Computed values

crystal & symmetry & system & theory & remark & result \\
\hline
LaPtSn & P-62m & r2SCAN structure & HSE06 hybrid DFT & - & v$_F$ (Fermi-surface average) 4.71 ×10⁵ m/s \\
amorphous InGaZnO4 of low density (5.24 g/cm³) & - & In atom (bonded to 5 O; 3.45 Å from the defect) at an O vacancy holding two H (charge +2; as one H on metal and a hydroxyl; the missing O was bonded to 2 In and 1 Ga; nearest metals Ga at 1.8 Å, In at 2.3 Å, In at 2.4 Å, Ga at 3.2 Å and In at 3.4 Å) & r2SCAN meta-GGA & such values missed their lab check, which had only other elements; a learned potential made the glass & C_Q (e²qQ/h) of ¹¹⁵In 185 MHz; quadrupolar asymmetry parameter η$_Q$ 0.78 \\
gas-phase reaction BH2(OiPr) → BH2(OH) + propene & - & - & r2SCAN-D4//PBE0-D3(BJ) & not checked against measurements & ΔrH(298 K) 73.6 kJ/mol \\
SiC & F-43m & Al on Si's site at the extrinsic stacking fault on (111), charge -1 & PBEsol on r2SCAN geometries & not checked against measurements & dopant segregation energy at the site closest to the fault plane, taken from the side of the polar fault with the lower dopant energy, negative values meaning segregation is favored 0.056 eV; dopant segregation energy at the most favorable site near the fault, taken from the side of the polar fault with the lower dopant energy, negative values meaning segregation is favored -0.019 eV \\
gas-phase reaction In(dmap) + H2O → In(OH) + Hdmap & - & dmap: 1-dimethylamino-2-propoxo & transition-state theory on PBE0-D3(BJ) & not checked against measurements; the saddle lies below the separated products; the reactants first form a complex; the barrier from the reactants' complex may be much higher & log10 of the reaction frequency per molecule (s⁻¹) in 100 Pa of co-reactant at 200 °C 4.1; log10 of the reaction frequency per molecule (s⁻¹) in 100 Pa of co-reactant at 300 °C 4.8; log10 of the reaction frequency per molecule (s⁻¹) in 100 Pa of co-reactant at 400 °C 4.9 \\
(Zn, Hf)-codoped w-AlN with Zn on 16.7% and Hf on 16.7% of cation sites & - & (0001) film at -3% biaxial strain, one quasi-random Al32Zn8Hf8N48 cell & r2SCAN+rVV10 & - & CN_eff(Al) 3.9; average bond length of Al 1.875 angstrom; CN_eff(Zn) 3.9; average bond length of Zn 2.008 angstrom; CN_eff(Hf) 3.9; average bond length of Hf 2.021 angstrom \\
amorphous Ga-Zn oxide (Ga:Zn = 5:1) & - & O atom (bonded to 2 Ga and 1 Zn; 3.89 Å from the defect) at interstitial H (charge -1; as a hydroxyl; nearest metals Ga at 2.4 Å, Ga at 2.6 Å, Ga at 2.6 Å, Ga at 2.8 Å and Zn at 2.8 Å) & HSE06 on r2SCAN geometries & such values missed their lab check; a learned potential made the glass; it may ionize in a larger cell; metals trap two of the electrons, and in HSE06 such forms are almost never as stable as charge +1; includes a lasting rearrangement of the glass & ¹⁷O quadrupole coupling constant (C_Q) 5.66 MHz \\
MoOCl$_4$ adsorbed on H-terminated Si(100)-(2×1) with one H per dimer atom & - & coverage 0.85 per nm², intact & r2SCAN+rVV10 & partly dissociated, with a bond stretched by over 18%; at best metastable, as a reacted form is lower in r2SCAN+rVV10; a bond of the surface opens & shortest adsorbate–surface Cl–Si distance 2.15 angstrom; shortest adsorbate–surface O–Si distance 1.67 angstrom; maximum change in Mo–Cl bond length upon adsorption 0.447 angstrom; maximum change in Mo–O bond length upon adsorption 0.244 angstrom \\
non-crystalline In–Ga–Zn oxide with [In]:[Ga]:[Zn] = 1:1:2 & - & O atom (bonded to 1 In and 2 Zn; 3.74 Å from the defect) at an O vacancy holding one H (charge -1; as H on metal; the missing O was bonded to 1 Ga and 2 Zn; nearest metals Ga at 1.8 Å, Zn at 2.0 Å, Zn at 2.6 Å, Zn at 3.2 Å and Zn at 3.7 Å) & LAK on r2SCAN geometries & such values missed their lab check; a learned potential made the glass; it may ionize in a larger cell; metals trap two of the electrons, and in HSE06 such forms are almost never as stable as charge +1; includes a lasting rearrangement of the glass & ¹⁷O quadrupole coupling constant (C_Q) 2.74 MHz \\
polar o-HfO$_2$ with 3.12% of the cations replaced by Ba and 1.56% of the O sites left vacant as compensation & - & stress-free, one quasi-random Hf31BaO63 cell & r2SCAN+rVV10 & - & CN_eff(Ba) 6.9; average bond length of Ba 2.590 angstrom; CN_eff(Hf) 6.7; average bond length of Hf 2.129 angstrom; CN_eff(O) 3.3; average bond length of O 2.129 angstrom \\
gaseous IrO2H2 & - & name: dihydridodioxoiridium & CCSD(T)//ωB97X-D3(BJ) & not checked against measurements; a ground state's spin is unsure & AEA 1.75 eV \\
clean Ta-terminated θ-TaN(0001) surface with an adsorbed Rh_4 cluster & - & lowest form found, unreacted with the surface & DFT (PBEsol) & the same calculation in r2SCAN+rVV10 missed its lab check; a larger cell may hold a lower, longer shape & energy per atom to break the cluster up completely into isolated adatoms on the surface -0.03 eV; detachment energy of one atom to an isolated adatom -0.06 eV; per-atom energy with the bulk metal as zero -0.83 eV; E$_{bind}$ per atom, free-atom reference (positive = stable) 7.50 eV; E$_{frag}$ (2 + 2 atoms, fragments adsorbed) 0.09 eV \\
gaseous PEt2⁺ & - & singlet, cation of: diethylphosphorus & ωB97X-D3(BJ) & - & Hirshfeld partial charge on phosphorus 0.41 e; least positive Hirshfeld charge on one ethyl ligand 0.17 e; most positive Hirshfeld charge on one ethyl ligand 0.42 e \\
hydroxylated α-Al2O3(0001), with 15.3 bridging OH per nm² & - & surface O atom (bonded to 2 Al, and to Hf of the adsorbate; accepting an H bond from O; level with the adsorbate-free surface's top heavy atom) beside the adsorbed product of the step O-H* + Hf(NEtMe)4 → O-Hf(NEtMe)3* + HNEtMe, coverage 0.73 per nm² & PBEsol ΔSCF on r2SCAN+rVV10 geometries & its lab check passed, but had no case like this; the product may have lower forms & O 1s core-electron binding energy (CEBE) from the adsorbate-free substrate's vacuum level on a scale anchored to one measured line 533.45 eV; E$_B$(O 1s) − E$_B$(substrate O 1s) -0.89 eV \\
bare Cu(111) slab & - & reaction [C6H6N]* + Hf(OiPr)4 → OiPr* + [C6H6N]Hf(OiPr)3 (Hf(OiPr)4 = tetraisopropoxohafnium) at a full inhibitor layer of aniline (bound by aniline → C6H6N* + ½ H2; 5.4 per nm²), 1.48 nm² cell, gas at 10 Pa & transition-state theory on optB88-vdW//r2SCAN+rVV10 & not checked against measurements; a surface atom is drawn up, over an unknown barrier; an inhibitor lifts off the surface, over an unknown barrier; an unconfirmed saddle; with estimated vibrations & Arrhenius activation energy of the reaction from the adsorbed state at 250 °C 1.53 eV; log10[k(250 °C)/s⁻¹] for the adsorbed precursor state reacting -2.8; common logarithm of the rate coefficient for the reverse process (per second) at 250 °C 8.8; log10 of the reactive sticking coefficient at 250 °C -21.7 \\
gas-phase reaction ReF3 → ReF2 + F & - & - & PBE0-D3(BJ) & - & bond strength as the dissociation enthalpy at T = 298 K 420.8 kJ/mol; reaction entropy change at 298 K, 1 bar 130 J/(mol K) \\